Crystal, Space group, Functional, Density of states within about 0.4 eV of the Fermi level [states/eV per atom]
C3GePb3Sn, Cm, LDA, 0.048